First-principles data

Q: What does PBEsol molecular dynamics give for one impact of a neutral 50 eV Ar atom on WS2 (monolayer) (at normal incidence, aiming point 0.1 Å from the highest-lying atom (S), impact line 0.10 Å from top S and 1.73 Å from W 1.6 Å deeper than the top, slab temperature 0 K) (remark: not checked against measurements; one trajectory, not a mean)?
A: The maximum depth d_max of Ar below the topmost host atom (negative above it) is -0.61 Å and the max. target-atom recoil energy is 32.99 eV.

Task: estimate the GGA-PBEsol result for the band of the O-H stretch of hydrogen-bonded OH bonded to Si (the lower in wavenumber of 2 such; one mode per cell) at the reacting site before the step Zr-O-H* + HfCl4 → Zr-O-HfCl3* + HCl (earlier: ZrCl4 binds at O-H and loses Cl as HCl, then H2O replaces the grafted group's Cl with OH, releasing HCl (three times)) on OH-terminated α-cristobalite SiO2(101) with 4.9 single Si-OH groups per nm² (lateral cell size 1.6 nm²) (remark: not checked against measurements; rough, from few k-points).
Answer: in-plane infrared intensity Ix + Iy per cell 2600 km/mol

Task: estimate the HSE06 on r²SCAN geometries result for a Ga atom (neighbours O at 1.86, 1.94, 1.95 and 2.01 Å; H at 1.71 Å; nearest metal Zn at 2.87 Å; 1.71 Å from the defect) at an O vacancy holding one H (charge -1; as H on metal; the missing O was bonded to 2 In and 1 Ga; nearest metals Ga at 1.6 Å, In at 1.6 Å, In at 2.8 Å, Ga at 3.2 Å and Zn at 3.5 Å) in amorphous In-Ga-Zn-O (In:Ga:Zn = 2:1:2) (remark: such values missed their lab check; a learned potential made the glass; it may ionize in a larger cell; metals trap two of the electrons, and in HSE06 such forms are almost never as stable as charge +1).
Answer: quadrupole interaction constant C_Q of the ⁷¹Ga nucleus 20.2 MHz and electric-field-gradient (EFG) asymmetry η 0.19

Task: estimate the binary-encounter-Bethe (BEB) theory on G0W0 levels//ωB97X-D3(BJ) result for gaseous Ru(cod)(CO)2 (name: dicarbonyl(1,5-cyclooctadiene)ruthenium) (remark: not checked against measurements).
Answer: total electron ionization cross section at 8 eV 0.188 Å², total electron ionization cross section at 10 eV 1.41 Å², total electron ionization cross section at 12 eV 3.15 Å², total electron ionization cross section at 15 eV 6.62 Å², total electron ionization cross section at 20 eV 13.9 Å² and total electron ionization cross section at 30 eV 24.5 Å²

Q: What does HSE06 give for an O vacancy with added 2 H near the interface of SiO2 on Si(001) (model 2) (at a depth of 0.8 Å in the Si from interface 1) (remark: one site in one model)?
A: The total spin magnetisation in charge state +1 is 1 μB and the Hirshfeld spin on the main spin-bearing atom, Si, q = +1 is 0.44 μB.

Q: What does r²SCAN give for Ti-site La in amorphous TiB2 (mean value over the sites sampled) (remark: not checked against measurements; a learned potential made the glass)?
A: The substitution energy relative to bulk La and bulk Ti is 3.46 eV.

Q: What does HISS give for an O vacancy in amorphous In-Nb oxide (In:Nb = 5:1) (mean over sites) (remark: a learned potential made the glass; not checked against measurements)?
A: The minimum single-hop barrier for vacancy migration, q = +2 is 0.58 eV.

Q: What does r²SCAN-D4/SMD//B3LYP-D4 give for the process Si(NH2)3(NHSiF3) + H2O → Si(NH2)4 + SiF3(OH) in the aqueous phase (undissociated species, c = 1 mol/L, pure H2O as implicit solvent only) (remark: checked against only a few measurements)?
A: The ΔG of reaction (25 °C) is -21.6 kJ/mol.